With RPBE//rev-vdW-DF2, we obtain for the surface reaction CH3C(O)2CHC(CH)O_ads → CH3C(O)2CHC(C)O_ads + H_ads on single-crystal Ir(100) (remark: not checked against measurements) a ΔrE for separately adsorbed species of -0.16 eV.